Relaxed structures from a DFT study of the etch step (*O)ZrF3 + H2O(g) → *OH + ZrF3(OH)(g) (H2O breaking the last Zr-O back bond; once the site has reacted with 2 HF; Zr in place of the reacting Si atom; the site also has a dative bond to *OH) on α-cristobalite SiO2(101) with 4.9 single silanols per nm²

They can include metastable forms, forms that only their symmetry keeps from distorting, and reference structures, such as a clean host or a free molecule. Many lattices were held, and may come from another functional. Learned potentials proposed many of the starting structures, and made any amorphous part.

A slab (3 F, 19 H, 64 O, 31 Si and 1 Zr atoms), relaxed in r2SCAN+rVV10 with the first 40 atoms held:
118
Lattice="12.8567 0 0 -2.0524 12.6918 0 0 0 25" pbc="T T F"
H 7.08 2.814 6
H 3.353 5.987 6
H -0.375 9.16 6
H 8.755 12.333 6
H 1.73 0.184 6.474
H 10.859 3.357 6.474
H 7.132 6.53 6.474
H 3.405 9.703 6.474
O 5.86 1.102 7.332
O 2.133 4.275 7.332
O 11.262 7.448 7.332
O 7.535 10.621 7.332
Si 6.589 2.542 7.355
Si 2.862 5.715 7.355
Si -0.866 8.888 7.355
Si 8.264 12.061 7.355
Si 2.254 0.295 7.843
O 9.267 0.518 7.774
Si 11.383 3.467 7.843
O 5.539 3.691 7.774
Si 7.656 6.64 7.843
O 1.812 6.864 7.774
Si 3.929 9.813 7.843
O 10.941 10.037 7.774
O 0 2.816 7.898
O 9.129 5.989 7.898
O 5.402 9.162 7.898
O 1.675 12.335 7.898
Si 5.232 0.017 8.345
O 2.383 1.84 8.29
Si 1.505 3.19 8.345
O 11.512 5.013 8.29
Si 10.634 6.363 8.345
O 7.785 8.186 8.29
Si 6.907 9.536 8.345
O 4.058 11.358 8.29
O 7.806 2.577 8.414
O 4.078 5.75 8.414
O 0.351 8.923 8.414
O 9.481 12.096 8.414
Si 5.376 4.897 8.841
Si 9.103 1.711 8.854
O 10.405 2.667 8.866
O 6.683 5.847 8.866
Si 1.651 8.064 8.859
O 2.951 9.027 8.862
Si 10.781 11.239 8.852
O -0.768 12.192 8.864
O 5.239 0.648 9.826
O 1.587 3.872 9.807
O 10.625 6.974 9.837
O 6.936 10.18 9.825
O 8.882 1.071 10.335
O 5.175 4.309 10.329
O 1.482 7.496 10.358
O 10.59 10.683 10.35
H 5.6 12.081 10.978
O 0.186 2.222 11.205
Si 4.657 0.56 11.319
Si 0.93 3.652 11.261
Si 10.026 6.869 11.332
Si 6.347 10.033 11.323
O 5.498 8.665 11.423
O 9.14 5.521 11.477
O 3.57 1.722 11.569
O -0.103 4.848 11.576
O 9.085 8.14 11.623
O 5.39 11.354 11.587
O 2.072 11.79 11.669
Si 9.528 1.394 11.815
Si 5.713 4.559 11.833
Si -1.661 10.917 11.839
O 11.003 0.754 11.9
O 9.666 3.009 11.92
Si 2.019 7.694 11.881
O -0.171 10.305 11.908
O 7.159 3.819 11.988
O 3.498 7.061 12.048
H 6.406 1.769 12.12
O 5.896 6.12 12.176
O -1.507 12.489 12.189
O 5.958 0.92 12.282
Si 12.516 1.139 12.288
Si 8.7 4.232 12.329
O 2.151 9.254 12.27
O 2.064 3.681 12.424
O 11.251 6.863 12.382
Si 5.022 7.469 12.422
O 7.549 10.097 12.395
Si 1.302 10.61 12.506
Si -0.318 5.958 12.747
Si 3.388 2.823 12.765
O 4.682 3.802 12.822
O 0.987 6.909 12.849
Si 8.875 9.245 12.801
O 8.59 0.792 12.944
O 10.183 10.196 12.869
O -0.237 1.798 13.775
O 8.732 4.448 13.947
Zr 5.09 12.514 13.949
O 5.288 7.908 13.953
F 4.808 10.561 13.994
O 1.166 11.033 14.049
O -0.688 5.218 14.146
O 3.159 2.089 14.189
O 8.673 8.563 14.249
H 5.045 8.827 14.17
H 0.53 1.544 14.301
H -0.255 4.377 14.333
H 9.571 4.729 14.335
H 3.797 1.409 14.459
H 7.783 8.264 14.47
H 1.908 11.513 14.454
O 6.939 2.086 14.646
H 7.66 2.739 14.638
F 5.26 0.049 14.67
H 6.351 2.309 15.375
F 6.054 12.415 15.584

A slab (3 F, 19 H, 64 O, 31 Si and 1 Zr atoms), relaxed in r2SCAN+rVV10 with the first 40 atoms held:
118
Lattice="12.8567 0 0 -2.0524 12.6918 0 0 0 25" pbc="T T F"
H 7.08 2.814 6
H 3.353 5.987 6
H -0.375 9.16 6
H 8.755 12.333 6
H 1.73 0.184 6.474
H 10.859 3.357 6.474
H 7.132 6.53 6.474
H 3.405 9.703 6.474
O 5.86 1.102 7.332
O 2.133 4.275 7.332
O 11.262 7.448 7.332
O 7.535 10.621 7.332
Si 6.589 2.542 7.355
Si 2.862 5.715 7.355
Si -0.866 8.888 7.355
Si 8.264 12.061 7.355
Si 2.254 0.295 7.843
O 9.267 0.518 7.774
Si 11.383 3.467 7.843
O 5.539 3.691 7.774
Si 7.656 6.64 7.843
O 1.812 6.864 7.774
Si 3.929 9.813 7.843
O 10.941 10.037 7.774
O 0 2.816 7.898
O 9.129 5.989 7.898
O 5.402 9.162 7.898
O 1.675 12.335 7.898
Si 5.232 0.017 8.345
O 2.383 1.84 8.29
Si 1.505 3.19 8.345
O 11.512 5.013 8.29
Si 10.634 6.363 8.345
O 7.785 8.186 8.29
Si 6.907 9.536 8.345
O 4.058 11.358 8.29
O 7.806 2.577 8.414
O 4.078 5.75 8.414
O 0.351 8.923 8.414
O 9.481 12.096 8.414
Si 9.105 1.715 8.849
Si 5.377 4.896 8.85
O 10.408 2.666 8.87
O 6.68 5.851 8.863
Si 1.647 8.06 8.857
O 2.949 9.025 8.864
Si 10.779 11.237 8.851
O -0.769 12.189 8.865
O 5.253 0.628 9.837
O 1.594 3.865 9.808
O 10.669 7.019 9.815
O 6.898 10.187 9.829
O 5.207 4.312 10.345
O 1.452 7.456 10.336
O 10.551 10.682 10.342
O 8.905 1.102 10.353
H 5.549 12.009 11.087
O 0.249 2.155 11.194
Si 4.649 0.497 11.321
Si 0.957 3.605 11.264
O 9.144 5.484 11.271
Si 10.038 6.835 11.287
Si 6.387 9.961 11.345
O 5.527 8.606 11.429
O 3.576 1.662 11.586
O -0.116 4.756 11.597
O 9.097 8.083 11.644
O 2.083 11.716 11.636
O 5.441 11.286 11.725
Si 9.586 1.469 11.793
O -0.169 10.262 11.802
Si -1.656 10.872 11.819
O 11.022 0.778 11.938
Si 5.737 4.533 11.862
Si 1.994 7.632 11.857
O 9.707 3.058 11.987
O 7.201 3.833 12.033
O 3.482 7.012 11.979
H 6.399 1.655 12.232
O 5.875 6.089 12.244
O -1.508 12.435 12.205
O 5.95 0.797 12.316
Si 12.562 1.108 12.303
Si 8.734 4.319 12.31
O 2.11 9.183 12.253
O 2.101 3.651 12.414
O 11.23 6.766 12.372
Si 4.981 7.434 12.432
O 7.606 10.038 12.377
Si 1.28 10.548 12.471
Si 3.406 2.773 12.777
O 4.725 3.714 12.824
Si -0.329 5.882 12.75
O 0.978 6.83 12.829
Si 8.913 9.187 12.823
O 8.581 0.875 12.935
O 10.23 10.126 12.866
H 8.462 1.376 13.803
O -0.172 1.781 13.779
O 8.856 4.765 13.853
F 4.02 10.379 13.884
Zr 4.888 12.17 13.931
O 5.138 7.919 13.959
O 1.049 10.991 13.992
O 3.136 2.045 14.194
H 9.719 5.029 14.197
O -0.7 5.173 14.163
H 4.735 8.787 14.154
H 0.635 1.582 14.272
O 8.713 8.525 14.274
H -0.313 4.312 14.353
H 3.776 1.388 14.513
H 1.797 11.416 14.451
H 7.814 8.409 14.598
F 6.348 11.233 14.745
F 3.07 12.577 14.746
O 7.409 1.154 14.981
H 6.947 1.609 15.686

A slab (3 F, 19 H, 64 O, 31 Si and 1 Zr atoms), relaxed in r2SCAN+rVV10 with the first 40 atoms held:
118
Lattice="12.8567 0 0 -2.0524 12.6918 0 0 0 25" pbc="T T F"
H 7.08 2.814 6
H 3.353 5.987 6
H -0.375 9.16 6
H 8.755 12.333 6
H 1.73 0.184 6.474
H 10.859 3.357 6.474
H 7.132 6.53 6.474
H 3.405 9.703 6.474
O 5.86 1.102 7.332
O 2.133 4.275 7.332
O 11.262 7.448 7.332
O 7.535 10.621 7.332
Si 6.589 2.542 7.355
Si 2.862 5.715 7.355
Si -0.866 8.888 7.355
Si 8.264 12.061 7.355
Si 2.254 0.295 7.843
O 9.267 0.518 7.774
Si 11.383 3.467 7.843
O 5.539 3.691 7.774
Si 7.656 6.64 7.843
O 1.812 6.864 7.774
Si 3.929 9.813 7.843
O 10.941 10.037 7.774
O 0 2.816 7.898
O 9.129 5.989 7.898
O 5.402 9.162 7.898
O 1.675 12.335 7.898
Si 5.232 0.017 8.345
O 2.383 1.84 8.29
Si 1.505 3.19 8.345
O 11.512 5.013 8.29
Si 10.634 6.363 8.345
O 7.785 8.186 8.29
Si 6.907 9.536 8.345
O 4.058 11.358 8.29
O 7.806 2.577 8.414
O 4.078 5.75 8.414
O 0.351 8.923 8.414
O 9.481 12.096 8.414
Si 10.78 11.238 8.847
Si 9.107 1.716 8.852
O 10.409 2.67 8.868
Si 5.377 4.894 8.854
O 6.68 5.849 8.864
Si 1.645 8.06 8.855
O 2.95 9.028 8.873
O -0.768 12.189 8.865
O 5.239 0.635 9.836
O 1.602 3.858 9.81
O 10.656 7.015 9.821
O 6.872 10.185 9.824
O 5.209 4.302 10.348
O 1.436 7.459 10.333
O 10.569 10.665 10.334
O 8.924 1.127 10.359
O 0.278 2.11 11.176
Si 4.703 0.426 11.334
Si 0.988 3.558 11.268
O 9.234 5.42 11.311
Si 10.082 6.799 11.314
Si 6.426 9.866 11.341
O 5.717 8.418 11.375
H 4.405 10.779 11.53
O -0.089 4.695 11.634
O 2.236 11.591 11.608
O 3.57 1.5 11.685
O 9.119 8.015 11.73
O -0.109 10.243 11.741
Si 9.614 1.411 11.801
Si 2.038 7.579 11.835
Si -1.606 10.844 11.795
O 5.299 10.989 11.847
O 11.055 0.725 11.937
Si 5.763 4.444 11.868
O 3.536 6.977 11.858
H 6.672 1.355 11.981
O 7.245 3.775 11.976
O 9.739 2.989 12.085
O -1.459 12.402 12.192
O 6.027 0.704 12.297
Si 12.596 1.066 12.292
Si 8.759 4.263 12.333
O 5.875 5.976 12.342
O 2.156 9.122 12.287
O 7.685 10.093 12.298
O 2.149 3.579 12.398
O 11.311 6.759 12.36
Si 5.022 7.35 12.406
Si 1.324 10.496 12.45
Si 3.428 2.683 12.811
O 4.771 3.584 12.811
Si -0.277 5.845 12.764
O 1.059 6.758 12.824
Si 8.941 9.202 12.823
O 10.3 10.085 12.85
O 8.607 0.766 12.93
H 8.588 1.219 13.816
O -0.132 1.737 13.768
O 8.794 4.727 13.875
O 5.044 7.921 13.906
O 1.045 11.007 13.941
Zr 4.881 12.096 13.978
H 4.603 8.775 14.084
F 3.873 10.38 14.087
H 0.696 1.573 14.239
O -0.656 5.177 14.192
O 3.128 2.03 14.257
H 9.622 5.045 14.254
O 8.633 8.613 14.286
H -0.293 4.308 14.392
H 1.789 11.412 14.421
H 3.761 1.361 14.574
F 6.345 11.024 14.638
H 7.849 8.947 14.736
F 3.049 12.671 14.689
O 7.547 0.918 15.139
H 7.03 1.436 15.759

A slab (3 F, 19 H, 64 O, 31 Si and 1 Zr atoms), relaxed in r2SCAN+rVV10 with the first 40 atoms held:
118
Lattice="12.8567 0 0 -2.0524 12.6918 0 0 0 25" pbc="T T F"
H 7.08 2.814 6
H 3.353 5.987 6
H -0.375 9.16 6
H 8.755 12.333 6
H 1.73 0.184 6.474
H 10.859 3.357 6.474
H 7.132 6.53 6.474
H 3.405 9.703 6.474
O 5.86 1.102 7.332
O 2.133 4.275 7.332
O 11.262 7.448 7.332
O 7.535 10.621 7.332
Si 6.589 2.542 7.355
Si 2.862 5.715 7.355
Si -0.866 8.888 7.355
Si 8.264 12.061 7.355
Si 2.254 0.295 7.843
O 9.267 0.518 7.774
Si 11.383 3.467 7.843
O 5.539 3.691 7.774
Si 7.656 6.64 7.843
O 1.812 6.864 7.774
Si 3.929 9.813 7.843
O 10.941 10.037 7.774
O 0 2.816 7.898
O 9.129 5.989 7.898
O 5.402 9.162 7.898
O 1.675 12.335 7.898
Si 5.232 0.017 8.345
O 2.383 1.84 8.29
Si 1.505 3.19 8.345
O 11.512 5.013 8.29
Si 10.634 6.363 8.345
O 7.785 8.186 8.29
Si 6.907 9.536 8.345
O 4.058 11.358 8.29
O 7.806 2.577 8.414
O 4.078 5.75 8.414
O 0.351 8.923 8.414
O 9.481 12.096 8.414
Si 10.778 11.236 8.85
Si 9.104 1.712 8.857
O 10.407 2.669 8.869
Si 5.376 4.894 8.854
O 6.684 5.842 8.866
Si 1.649 8.065 8.855
O 2.953 9.022 8.865
O -0.771 12.191 8.866
O 5.199 0.641 9.839
O 1.565 3.878 9.799
O 10.668 7.026 9.814
O 6.973 10.19 9.812
O 10.558 10.664 10.338
O 8.924 1.12 10.371
O 5.178 4.322 10.355
O 1.455 7.495 10.353
O 0.233 2.164 11.209
Si 4.636 0.41 11.33
Si 0.941 3.616 11.257
O 9.199 5.494 11.327
Si 10.052 6.869 11.293
O 5.636 8.441 11.262
Si 6.34 9.904 11.259
O 5.21 11.047 11.511
O 1.906 11.656 11.468
O -0.124 4.771 11.616
O 9.08 8.106 11.623
H 6.725 0.061 11.787
Si 9.577 1.447 11.818
O 3.633 1.569 11.795
Si -1.709 10.859 11.835
Si 5.736 4.493 11.867
Si 2.005 7.653 11.871
O -0.257 10.161 11.919
O 11.014 0.763 12.002
O 9.7 3.038 12.046
O 7.218 3.849 11.982
O 3.495 7.04 11.986
O -1.505 12.427 12.179
O 6.002 0.519 12.279
Si 12.566 1.102 12.319
Si 8.73 4.314 12.311
O 5.865 6.038 12.312
O 2.119 9.202 12.32
O 2.129 3.672 12.352
O 11.256 6.834 12.367
Si 5.023 7.416 12.362
O 7.487 10.023 12.388
Si 1.222 10.544 12.447
H 4.746 10.889 12.365
Si 3.396 2.8 12.837
Si -0.329 5.915 12.753
O 0.999 6.837 12.84
Si 8.828 9.202 12.799
O 4.736 3.704 12.864
O 10.108 10.188 12.869
O 8.596 0.897 13.047
H 8.396 1.696 13.604
O -0.13 1.757 13.798
O 8.774 4.721 13.884
O 5.218 8.034 13.851
F 4.431 11.032 13.937
O 1.079 11.078 13.956
H 4.829 8.893 14.065
H 0.752 1.712 14.196
O -0.726 5.226 14.169
O 8.646 8.511 14.246
O 2.967 2.244 14.295
H 9.617 5.012 14.256
H -0.308 4.389 14.398
H 1.776 11.579 14.397
Zr 6.749 0.295 14.47
H 7.758 8.214 14.474
H 3.567 1.62 14.734
O 7.106 2.202 14.704
H 7.252 3.146 14.814
F 4.854 0.355 14.981
F 5.684 12.381 15.969

A slab (3 F, 19 H, 64 O, 31 Si and 1 Zr atoms), relaxed in r2SCAN+rVV10 with the first 40 atoms held:
118
Lattice="12.8567 0 0 -2.0524 12.6918 0 0 0 25" pbc="T T F"
H 7.08 2.814 6
H 3.353 5.987 6
H -0.375 9.16 6
H 8.755 12.333 6
H 1.73 0.184 6.474
H 10.859 3.357 6.474
H 7.132 6.53 6.474
H 3.405 9.703 6.474
O 5.86 1.102 7.332
O 2.133 4.275 7.332
O 11.262 7.448 7.332
O 7.535 10.621 7.332
Si 6.589 2.542 7.355
Si 2.862 5.715 7.355
Si -0.866 8.888 7.355
Si 8.264 12.061 7.355
Si 2.254 0.295 7.843
O 9.267 0.518 7.774
Si 11.383 3.467 7.843
O 5.539 3.691 7.774
Si 7.656 6.64 7.843
O 1.812 6.864 7.774
Si 3.929 9.813 7.843
O 10.941 10.037 7.774
O 0 2.816 7.898
O 9.129 5.989 7.898
O 5.402 9.162 7.898
O 1.675 12.335 7.898
Si 5.232 0.017 8.345
O 2.383 1.84 8.29
Si 1.505 3.19 8.345
O 11.512 5.013 8.29
Si 10.634 6.363 8.345
O 7.785 8.186 8.29
Si 6.907 9.536 8.345
O 4.058 11.358 8.29
O 7.806 2.577 8.414
O 4.078 5.75 8.414
O 0.351 8.923 8.414
O 9.481 12.096 8.414
Si 9.11 1.72 8.845
O 10.407 2.68 8.861
Si 5.376 4.891 8.853
O 6.681 5.842 8.867
Si 1.65 8.063 8.85
O 2.95 9.022 8.868
Si 10.78 11.241 8.851
O -0.769 12.192 8.866
O 1.5 3.878 9.791
O 10.624 7.019 9.822
O 6.968 10.147 9.824
O 5.239 0.615 9.875
O 8.953 1.129 10.335
O 5.158 4.287 10.338
O 1.44 7.479 10.342
O 10.598 10.692 10.361
O 0.044 2.21 11.212
Si 0.808 3.641 11.218
Si 6.217 9.892 11.225
Si 4.549 0.394 11.314
O 9.076 5.511 11.311
Si 9.945 6.876 11.281
O 5.54 8.41 11.26
O 5.069 11.021 11.322
O 1.723 11.659 11.304
O -0.23 4.827 11.546
O 8.997 8.141 11.593
O 3.499 1.576 11.652
Si 9.411 1.473 11.845
Si 5.66 4.452 11.871
Si 1.925 7.641 11.878
Si 11.009 10.946 11.903
O 9.607 3.062 12.063
O 7.137 3.831 12.053
O 3.408 7.061 12.085
H 4.536 10.909 12.124
O 10.843 0.821 12.223
O -0.393 10.29 12.213
O 2.011 3.697 12.291
Si 8.648 4.338 12.343
O 5.767 5.997 12.292
O 1.986 9.214 12.28
O -1.669 12.514 12.258
H 6.584 0.578 12.43
Si 12.403 1.204 12.389
O 11.134 6.842 12.383
Si 4.969 7.39 12.384
O 7.326 10.013 12.4
Si 1.171 10.58 12.366
O 5.619 0.35 12.595
O 8.203 0.849 12.733
Si 3.262 2.78 12.733
Si -0.441 5.922 12.727
O 4.622 3.647 12.823
O 0.876 6.864 12.828
Si 8.684 9.214 12.779
O 9.928 10.253 12.867
H 8.192 0.765 13.708
F 4.148 10.471 13.741
O -0.176 1.915 13.828
O 8.756 4.824 13.883
O 5.25 7.952 13.879
O 1.493 11.253 13.875
H 0.759 1.966 14.101
O -0.79 5.173 14.126
H 4.871 8.82 14.081
O 2.736 2.206 14.152
H -0.495 4.26 14.234
H 9.623 5.097 14.209
O 8.534 8.509 14.223
H 0.738 11.667 14.313
H 7.67 8.125 14.418
H 3.328 1.697 14.74
Zr 3.534 12.029 14.816
O 7.245 0.347 15.147
F 4.25 0.639 15.459
H 7.542 0.858 15.905
F 3.403 10.981 16.389

A slab (3 F, 19 H, 64 O, 31 Si and 1 Zr atoms), relaxed in r2SCAN+rVV10 with the first 40 atoms held:
118
Lattice="12.8567 0 0 -2.0524 12.6918 0 0 0 25" pbc="T T F"
H 7.08 2.814 6
H 3.353 5.987 6
H -0.375 9.16 6
H 8.755 12.333 6
H 1.73 0.184 6.474
H 10.859 3.357 6.474
H 7.132 6.53 6.474
H 3.405 9.703 6.474
O 5.86 1.102 7.332
O 2.133 4.275 7.332
O 11.262 7.448 7.332
O 7.535 10.621 7.332
Si 6.589 2.542 7.355
Si 2.862 5.715 7.355
Si -0.866 8.888 7.355
Si 8.264 12.061 7.355
Si 2.254 0.295 7.843
O 9.267 0.518 7.774
Si 11.383 3.467 7.843
O 5.539 3.691 7.774
Si 7.656 6.64 7.843
O 1.812 6.864 7.774
Si 3.929 9.813 7.843
O 10.941 10.037 7.774
O 0 2.816 7.898
O 9.129 5.989 7.898
O 5.402 9.162 7.898
O 1.675 12.335 7.898
Si 5.232 0.017 8.345
O 2.383 1.84 8.29
Si 1.505 3.19 8.345
O 11.512 5.013 8.29
Si 10.634 6.363 8.345
O 7.785 8.186 8.29
Si 6.907 9.536 8.345
O 4.058 11.358 8.29
O 7.806 2.577 8.414
O 4.078 5.75 8.414
O 0.351 8.923 8.414
O 9.481 12.096 8.414
Si 9.11 1.72 8.844
O 10.407 2.68 8.861
Si 5.376 4.891 8.853
O 6.68 5.842 8.867
Si 1.651 8.063 8.851
O 2.95 9.022 8.868
Si 10.78 11.241 8.851
O -0.769 12.191 8.865
O 1.5 3.874 9.793
O 10.623 7.02 9.821
O 6.968 10.145 9.826
O 5.241 0.614 9.875
O 8.955 1.125 10.333
O 5.159 4.286 10.337
O 1.442 7.478 10.343
O 10.594 10.697 10.362
O 0.032 2.212 11.211
Si 0.803 3.639 11.217
Si 6.216 9.896 11.227
Si 4.553 0.393 11.315
O 9.066 5.522 11.311
Si 9.942 6.882 11.28
O 5.536 8.416 11.269
O 5.07 11.027 11.322
O 1.728 11.658 11.307
O -0.234 4.827 11.542
O 8.998 8.151 11.589
O 3.502 1.574 11.651
Si 9.407 1.48 11.84
Si 5.658 4.454 11.871
Si 1.92 7.641 11.88
Si 11.004 10.953 11.904
O 9.607 3.071 12.039
O 7.136 3.836 12.059
O 3.404 7.066 12.095
H 4.518 10.897 12.108
O 10.834 0.825 12.237
O -0.398 10.298 12.211
O 2.003 3.688 12.293
Si 8.648 4.342 12.34
O 5.763 6 12.29
O 1.972 9.213 12.285
O -1.676 12.52 12.261
H 6.591 0.586 12.429
Si 12.395 1.209 12.393
O 11.131 6.844 12.381
Si 4.966 7.392 12.39
O 7.324 10.019 12.402
Si 1.166 10.584 12.369
O 5.626 0.352 12.595
O 8.194 0.873 12.731
Si 3.26 2.778 12.732
Si -0.446 5.921 12.725
O 4.617 3.65 12.82
O 0.872 6.859 12.828
Si 8.683 9.219 12.778
O 9.924 10.26 12.869
H 8.201 0.745 13.702
F 4.097 10.441 13.711
O -0.18 1.923 13.83
O 8.772 4.816 13.882
O 5.253 7.948 13.887
O 1.48 11.261 13.877
H 0.756 1.974 14.102
O -0.797 5.17 14.122
H 4.867 8.811 14.093
O 2.741 2.199 14.152
H -0.513 4.252 14.223
H 9.64 5.104 14.196
O 8.534 8.508 14.22
H 0.729 11.704 14.293
H 7.669 8.126 14.416
H 3.346 1.706 14.74
Zr 3.542 12.014 14.797
O 7.308 0.239 15.128
F 4.295 0.657 15.445
H 7.746 0.478 15.949
F 3.415 10.975 16.376

A slab (3 F, 19 H, 64 O, 31 Si and 1 Zr atoms), relaxed in r2SCAN+rVV10 with the first 40 atoms held:
118
Lattice="12.8567 0 0 -2.0524 12.6918 0 0 0 25" pbc="T T F"
H 7.08 2.814 6
H 3.353 5.987 6
H -0.375 9.16 6
H 8.755 12.333 6
H 1.73 0.184 6.474
H 10.859 3.357 6.474
H 7.132 6.53 6.474
H 3.405 9.703 6.474
O 5.86 1.102 7.332
O 2.133 4.275 7.332
O 11.262 7.448 7.332
O 7.535 10.621 7.332
Si 6.589 2.542 7.355
Si 2.862 5.715 7.355
Si -0.866 8.888 7.355
Si 8.264 12.061 7.355
Si 2.254 0.295 7.843
O 9.267 0.518 7.774
Si 11.383 3.467 7.843
O 5.539 3.691 7.774
Si 7.656 6.64 7.843
O 1.812 6.864 7.774
Si 3.929 9.813 7.843
O 10.941 10.037 7.774
O 0 2.816 7.898
O 9.129 5.989 7.898
O 5.402 9.162 7.898
O 1.675 12.335 7.898
Si 5.232 0.017 8.345
O 2.383 1.84 8.29
Si 1.505 3.19 8.345
O 11.512 5.013 8.29
Si 10.634 6.363 8.345
O 7.785 8.186 8.29
Si 6.907 9.536 8.345
O 4.058 11.358 8.29
O 7.806 2.577 8.414
O 4.078 5.75 8.414
O 0.351 8.923 8.414
O 9.481 12.096 8.414
Si 5.375 4.898 8.843
Si 9.105 1.712 8.858
O 10.406 2.668 8.868
O 6.685 5.841 8.869
Si 1.651 8.064 8.859
O 2.951 9.026 8.862
Si 10.779 11.238 8.852
O -0.769 12.191 8.864
O 5.233 0.643 9.833
O 1.576 3.877 9.803
O 10.631 6.993 9.83
O 6.985 10.168 9.817
O 5.153 4.328 10.341
O 10.58 10.683 10.349
O 8.883 1.102 10.354
O 1.477 7.499 10.361
H 5.553 12.029 10.901
O 0.186 2.229 11.225
Si 4.633 0.539 11.322
Si 0.924 3.664 11.259
Si 10.027 6.892 11.322
Si 6.32 10.022 11.283
O 9.159 5.531 11.45
O 5.509 8.624 11.366
O 5.289 11.275 11.447
O 3.552 1.707 11.583
O -0.114 4.852 11.58
O 9.071 8.151 11.617
O 2.008 11.786 11.658
H 6.586 1.499 11.831
Si 5.708 4.564 11.839
Si -1.693 10.918 11.845
Si 9.509 1.412 11.851
Si 2.001 7.7 11.888
O -0.213 10.284 11.933
O 10.985 0.784 11.975
O 9.65 3.025 11.983
O 7.165 3.858 11.971
O 3.481 7.075 12.062
O 5.855 6.114 12.24
O -1.527 12.491 12.185
O 5.946 0.919 12.274
Si 12.516 1.151 12.317
Si 8.697 4.275 12.336
O 2.123 9.259 12.283
O 2.088 3.718 12.393
O 11.248 6.885 12.377
Si 5.005 7.492 12.416
O 7.499 10.098 12.383
Si 1.262 10.607 12.514
Si -0.335 5.964 12.749
Si 3.374 2.82 12.763
Si 8.828 9.257 12.79
O 8.526 0.796 12.945
O 4.721 3.747 12.85
O 0.975 6.907 12.855
O 10.131 10.217 12.868
O -0.193 1.807 13.8
O 8.687 4.554 13.943
O 5.269 8.012 13.926
Zr 7.071 0.111 14.149
O -0.718 5.225 14.143
H 5.052 8.939 14.125
F 4.945 10.847 14.147
O 1.137 11.035 14.057
O 3.094 2.122 14.192
H 6.025 2.868 14.188
O 8.621 8.568 14.235
H 0.636 1.632 14.264
H -0.331 4.359 14.315
H 9.502 4.87 14.353
H 1.844 11.577 14.441
H 3.726 1.456 14.514
H 7.719 8.312 14.463
F 5.106 0.186 14.638
O 6.735 2.379 14.636
H 7.484 2.996 14.695
F 7.989 0.245 15.801

A slab (3 F, 19 H, 64 O, 31 Si and 1 Zr atoms), relaxed in r2SCAN+rVV10 with the first 40 atoms held:
118
Lattice="12.8567 0 0 -2.0524 12.6918 0 0 0 25" pbc="T T F"
H 7.08 2.814 6
H 3.353 5.987 6
H -0.375 9.16 6
H 8.755 12.333 6
H 1.73 0.184 6.474
H 10.859 3.357 6.474
H 7.132 6.53 6.474
H 3.405 9.703 6.474
O 5.86 1.102 7.332
O 2.133 4.275 7.332
O 11.262 7.448 7.332
O 7.535 10.621 7.332
Si 6.589 2.542 7.355
Si 2.862 5.715 7.355
Si -0.866 8.888 7.355
Si 8.264 12.061 7.355
Si 2.254 0.295 7.843
O 9.267 0.518 7.774
Si 11.383 3.467 7.843
O 5.539 3.691 7.774
Si 7.656 6.64 7.843
O 1.812 6.864 7.774
Si 3.929 9.813 7.843
O 10.941 10.037 7.774
O 0 2.816 7.898
O 9.129 5.989 7.898
O 5.402 9.162 7.898
O 1.675 12.335 7.898
Si 5.232 0.017 8.345
O 2.383 1.84 8.29
Si 1.505 3.19 8.345
O 11.512 5.013 8.29
Si 10.634 6.363 8.345
O 7.785 8.186 8.29
Si 6.907 9.536 8.345
O 4.058 11.358 8.29
O 7.806 2.577 8.414
O 4.078 5.75 8.414
O 0.351 8.923 8.414
O 9.481 12.096 8.414
Si 5.376 4.897 8.84
Si 9.104 1.711 8.854
O 10.405 2.668 8.865
O 6.682 5.846 8.866
Si 1.651 8.064 8.858
O 2.952 9.027 8.863
Si 10.781 11.239 8.853
O -0.768 12.191 8.864
O 5.24 0.646 9.827
O 1.589 3.875 9.805
O 10.623 6.972 9.838
O 6.935 10.181 9.825
O 8.892 1.072 10.336
O 5.167 4.312 10.329
O 1.48 7.497 10.359
O 10.592 10.687 10.353
H 5.6 12.084 10.977
O 0.183 2.225 11.199
Si 4.65 0.561 11.318
Si 0.925 3.656 11.255
Si 10.024 6.877 11.334
Si 6.339 10.035 11.32
O 5.492 8.666 11.419
O 9.13 5.535 11.489
O 3.565 1.726 11.559
O -0.108 4.852 11.566
O 9.089 8.154 11.622
O 5.383 11.356 11.581
O 2.059 11.793 11.668
Si 9.523 1.406 11.822
Si 5.704 4.562 11.832
Si -1.668 10.926 11.845
O 10.999 0.772 11.939
O 9.658 3.022 11.922
Si 2.012 7.696 11.883
O -0.181 10.309 11.926
O 7.15 3.823 11.984
H 6.411 1.755 12.109
O 3.492 7.066 12.051
O 5.886 6.122 12.181
O -1.51 12.499 12.19
O 5.945 0.92 12.288
Si 12.519 1.152 12.297
Si 8.688 4.241 12.332
O 2.141 9.256 12.271
O 2.059 3.685 12.418
O 11.25 6.866 12.383
Si 5.015 7.475 12.422
O 7.538 10.1 12.395
Si 1.297 10.614 12.512
Si -0.323 5.954 12.744
Si 3.381 2.824 12.757
O 4.676 3.802 12.823
O 0.981 6.907 12.849
Si 8.867 9.254 12.802
O 8.571 0.802 12.937
O 10.169 10.212 12.874
O -0.204 1.823 13.777
O 8.706 4.448 13.952
O 5.283 7.919 13.952
F 4.761 10.572 13.987
Zr 5.084 12.52 13.957
O -0.687 5.199 14.135
O 1.176 11.037 14.057
O 3.143 2.085 14.178
O 8.659 8.57 14.249
H 5.031 8.836 14.168
H 0.602 1.616 14.265
H -0.304 4.327 14.281
H 9.536 4.743 14.351
H 3.783 1.407 14.451
H 7.765 8.281 14.466
H 1.92 11.513 14.461
H 7.66 2.752 14.64
F 5.262 0.07 14.694
O 6.959 2.08 14.671
H 6.326 2.341 15.348
F 6.091 12.376 15.561
